Calculations on the aqueous cleavage of the Si-O bond of Si(OH)2-O in the ring Si(OH)2O(Si(OH)2O)3 (a cluster model of SiO2) by water (3 further explicit waters, in pure water, an alternative to the lowest path found, associative path) with r²SCAN-D4/SMD//B3LYP-D4 (remark: this method missed its lab check) yield a Gibbs energy barrier at 25 °C (largest rise from the reactants or any minimum reached first) of 79.6 kJ/mol. With PBE0-D3(BJ)/SMD//B3LYP-D4, we obtain for the aqueous cleavage of the Ge-H bond of Ge(SiH3)2(OH)-H (a cluster model of SiGe) by HF (3 further explicit waters, etchant at 1 mol/L, associative path) (remark: this method missed its lab check; ωB97M-V's barriers for Ge and SiGe are far above those from measured etch rates) a Gibbs energy barrier at 25 °C (largest rise from the reactants or any minimum reached first) of 117.6 kJ/mol and a log10 of the Eyring rate per bond in s⁻¹ (25 °C, 1 mol/L of etchant) of -7.8.